gas-phase reaction Ni(CO)3(PF3) → Ni(CO)2(PF3) + CO by a collision-limit estimate on r2SCAN-D4//PBE0-D3(BJ) (remark: not checked against measurements) => upper limit of log10 k∞ (k∞ in s⁻¹) at 200 °C 1.6
gas-phase reaction MoCl5(PH3) → MoCl5 + PH3 by a collision-limit estimate on PBE0-D3(BJ) (remark: not checked against measurements) => upper limit of log10 k∞ (k∞ in s⁻¹) at 200 °C 10.1, upper limit of log10 k∞ (k∞ in s⁻¹) at 300 °C 11.4, upper limit of log10 k∞ (k∞ in s⁻¹) at 400 °C 12.3
gas-phase reaction [Sr(Me-amd)2]2 → 2 Sr(Me-amd)2, Me-amd: N,N'-dimethylacetamidinato by a collision-limit estimate on r2SCAN-D4//PBE0-D3(BJ) (remark: not checked against measurements) => upper limit of log10 k∞ (k∞ in s⁻¹) at 200 °C -1.5, upper limit of log10 k∞ (k∞ in s⁻¹) at 300 °C 2.0, upper limit of log10 k∞ (k∞ in s⁻¹) at 400 °C 4.5
gas-phase reaction HfCpCl3 → HfCl3 + Cp by a collision-limit estimate on ωB97M(2)//PBE0-D3(BJ) (remark: not checked against measurements) => upper limit of log10 k∞ (k∞ in s⁻¹) at 200 °C -30.1, upper limit of log10 k∞ (k∞ in s⁻¹) at 300 °C -21.5, upper limit of log10 k∞ (k∞ in s⁻¹) at 400 °C -15.4
the gas-phase reaction [InMe2(NEt2)]2 → 2 InMe2(NEt2) by a collision-limit estimate on r2SCAN-D4//PBE0-D3(BJ) (remark: not checked against measurements) => upper limit of log10 k∞ (k∞ in s⁻¹) at 200 °C -0.9, upper limit of log10 k∞ (k∞ in s⁻¹) at 300 °C 2.7
gas-phase reaction W(PF3)3 → W(PF3)2 + PF3 by a collision-limit estimate on r2SCAN-D4//PBE0-D3(BJ) (remark: not checked against measurements) => upper limit of log10 k∞ (k∞ in s⁻¹) at 200 °C -10.9, upper limit of log10 k∞ (k∞ in s⁻¹) at 300 °C -5.3, upper limit of log10 k∞ (k∞ in s⁻¹) at 400 °C -1.5
the gas-phase reaction [LaMe3]2 → 2 LaMe3 by a collision-limit estimate on CCSD(T)//PBE0-D3(BJ) (remark: not checked against measurements) => upper limit of log10 k∞ (k∞ in s⁻¹) at 200 °C -5.6, upper limit of log10 k∞ (k∞ in s⁻¹) at 300 °C -1.3, upper limit of log10 k∞ (k∞ in s⁻¹) at 400 °C 1.8
gas-phase reaction IrCp(CO)(SMe2) → IrCp(SMe2) + CO by a collision-limit estimate on ωB97M-V//PBE0-D3(BJ) (remark: not checked against measurements; a ground state's spin is unsure) => upper limit of log10 k∞ (k∞ in s⁻¹) at 400 °C -2.7
the gas-phase reaction GeMe3(OAc) → GeMe3 + OAc by a collision-limit estimate on ωB97M-V//PBE0-D3(BJ) (remark: not checked against measurements) => upper limit of log10 k∞ (k∞ in s⁻¹) at 200 °C -29.1
the gas-phase reaction LaCp2(SiH3) → LaCp2 + SiH3 by a collision-limit estimate on r2SCAN-D4//PBE0-D3(BJ) (remark: not checked against measurements) => upper limit of log10 k∞ (k∞ in s⁻¹) at 200 °C -7.4, upper limit of log10 k∞ (k∞ in s⁻¹) at 300 °C -2.9, upper limit of log10 k∞ (k∞ in s⁻¹) at 400 °C 0.2
gas-phase reaction Hf(OMe)3(SH) → Hf(OMe)3 + SH by a collision-limit estimate on CCSD(T)//PBE0-D3(BJ) (remark: not checked against measurements) => upper limit of log10 k∞ (k∞ in s⁻¹) at 200 °C -25.7, upper limit of log10 k∞ (k∞ in s⁻¹) at 300 °C -18.0, upper limit of log10 k∞ (k∞ in s⁻¹) at 400 °C -12.6
gas-phase reaction InH2(SiH3) → InH(SiH3) + H by a collision-limit estimate on ωB97M(2)//PBE0-D3(BJ) (remark: not checked against measurements) => upper limit of log10 k∞ (k∞ in s⁻¹) at 200 °C -16.1, upper limit of log10 k∞ (k∞ in s⁻¹) at 300 °C -10.4, upper limit of log10 k∞ (k∞ in s⁻¹) at 400 °C -6.4
gas-phase reaction Rh(C5Me5)(chd) → Rh(C5Me5) + chd, chd: 1,3-cyclohexadiene by a collision-limit estimate on CCSD(T)//PBE0-D3(BJ) (remark: not checked against measurements) => upper limit of log10 k∞ (k∞ in s⁻¹) at 300 °C -13.4
gas-phase reaction LaCp2F → LaCp2 + F by a collision-limit estimate on ωB97M-V//PBE0-D3(BJ) (remark: not checked against measurements) => upper limit of log10 k∞ (k∞ in s⁻¹) at 200 °C -56.2, upper limit of log10 k∞ (k∞ in s⁻¹) at 300 °C -43.4, upper limit of log10 k∞ (k∞ in s⁻¹) at 400 °C -34.4
gas-phase reaction [InMe2Cl]2 → 2 InMe2Cl by a collision-limit estimate on ωB97M(2)//PBE0-D3(BJ) (remark: not checked against measurements) => upper limit of log10 k∞ (k∞ in s⁻¹) at 200 °C 3.7, upper limit of log10 k∞ (k∞ in s⁻¹) at 300 °C 6.4, upper limit of log10 k∞ (k∞ in s⁻¹) at 400 °C 8.2
gas-phase reaction InH3(py) → InH3 + pyridine, py: pyridine by a collision-limit estimate on PBE0-D3(BJ) (remark: not checked against measurements) => upper limit of log10 k∞ (k∞ in s⁻¹) at 200 °C 7.9, upper limit of log10 k∞ (k∞ in s⁻¹) at 300 °C 9.5, upper limit of log10 k∞ (k∞ in s⁻¹) at 400 °C 10.5